Simulation summary

[LAK] TaNiAs (space group Pnma), r2SCAN structure, axes b < a < c: mean Fermi velocity = 5.21 ×10⁵ m/s